First-principles data

orthorhombic Al<sub>4</sub>CuRuW<sub>2</sub> in Pmm2, neutral missing Cu atom, 32-site supercell by DFT-r2SCAN → DOS near E<sub>F</sub> (about ±0.4 eV) 0.504 states/eV per atom
rhombohedral Ga<sub>3</sub>RuMg<sub>2</sub> in R-3m, Al on the Ga site, 1/12 substitution by r2SCAN+D3(BJ) → DOS near E<sub>F</sub> (about ±0.4 eV) 0.369 states/eV per atom